Calculated properties

Al₄P₃As (space group R3m), +4.5% shear deformation between [0001] and [112̄0]; r2SCAN meta-GGA; CBM effective mass: 0.34 m_e
MnCl2, sheet; WC; CBM effective mass: 1.30 m_e
rutile-type nickel(II) fluoride, biaxial ε∥ = +0.8%, (001) plane; r2SCAN meta-GGA; CBM effective mass: 2.19 m_e
cubic perovskite LAO; r2SCAN+rVV10; CBM effective mass: 0.53 m_e
Zn₄GeSiO₈ (space group I4̄); DFT (PBE); CBM effective mass: 0.30 m_e
LaYSc₂O₆ (space group Cm), under uniaxial strain of +1.5% in the [100] direction; DFT (PBEsol); CBM effective mass: 1.43 m_e
BaSc₂ZrO₆ (space group P4/mmm); r2SCAN meta-GGA; CBM effective mass: 0.84 m_e
potassium cadmium fluoride (space group Pm3̄m), lattice fixed to that of KZnF₃; PBEsol+D3(BJ); CBM effective mass: 0.45 m_e
Al2GaAs3 (space group I-4m2); DFT (PBE); CBM effective mass: 0.08 m_e
AlSb (space group Pa-3); LAK; CBM effective mass: 0.05 m_e; vs measured: AlSb (F-43m): electron mass = 0.3 m_e (mean value)
lithium hexafluoroplatinate(IV) (space group P4₂/mnm), biaxial ε∥ = +3%, (001) plane; DFT (PBE) (remark: doubtful); CBM effective mass: 2.50 m_e
titanium orthosilicate (space group Pmma), biaxial ε∥ = +1.5%, (001) plane; vdW-DF-cx; CBM effective mass: 1.30 m_e
Sr₂ZrTiO₆ (space group P4/mcc); PW91; CBM effective mass: 0.78 m_e
Sn₄GeSiO₈ (space group P3m1); r2SCAN meta-GGA; CBM effective mass: 1.06 m_e
Rb2ClBr (space group P4mm); AM05; CBM effective mass: 0.35 m_e
Cd₆SeSTe₄ (space group P3), under uniaxial strain of +2.4% in the [11̄00] direction; r2SCAN meta-GGA; CBM effective mass: 0.10 m_e